First-principles data

Crystal & Symmetry & Method & Result \\
\hline
Cu2 Mg4 Zn1 & R$\bar{3}$m & r²SCAN & electronic density of states at the Fermi level N(E$_{F}$) 0.28 per eV per atom \\
Au3 Mn1 Zn5 & P6$_{3}$/mcm & r²SCAN & atomic volume 15 Å³ per atom \\
Ga1 O1 P1 Sr1 & P6$_{3}$mc & r2SCAN shifted to the HSE06 gap & zero-frequency electronic refractive index 2.46; high-frequency relative permittivity 6.08; index of refraction n for 589 nm light 2.66; long-wavelength Δn 0.399; refractive-index anisotropy at 589 nm 0.554; Abbe number (ν$_{d}$) 9.0 \\
LaZnSi2 & I41/amd & r²SCAN & PDOS(E$_{F}$) of lanthanum 5d orbitals per eV per atom of La 0.39; PDOS(E$_{F}$) of lanthanum 4f orbitals per eV per atom of La 0.15; PDOS(E$_{F}$) of zinc 3d orbitals per eV per atom of Zn 0.011; PDOS(E$_{F}$) of silicon 3p orbitals per eV per atom of Si 0.22 \\
Y2NiPtO6 & P21/c & r2SCAN+U & pressure coefficient of the band gap dE_g/dP 3.3 meV/GPa; theoretical bandgap volume deformation potential α$_{V}$ -0.61 eV; theoretical dE_g^dir/d ln V -2.43 eV; normalized volume derivative of the magnetic moment, (V/M)(dM/dV) -0.01; bulk modulus (K) 188 GPa \\
Na4 Pu3 S8 Sc1 & R$\bar{3}$m & r²SCAN & d$_{NN}$(Sc–S) 2.65 Å; d$_{NN}$(Pu–S) 2.78 Å; d$_{NN}$(Na–S) 2.90 Å \\
Al1 Ba2 S5 Sb1 & Pnma & r2SCAN+rVV10 & pressure coefficient of the band gap dE_g/dP -46.0 meV/GPa; theoretical bandgap volume deformation potential α$_{V}$ 1.54 eV; theoretical dE_g^dir/d ln V 1.15 eV; bulk modulus (K) 33.5 GPa \\
GdRu3B2 & P6/mmm & r²SCAN & Gd atomic magnetic moment μ(Gd) 7.12 μB; Ru atomic magnetic moment μ(Ru) -0.24 μB \\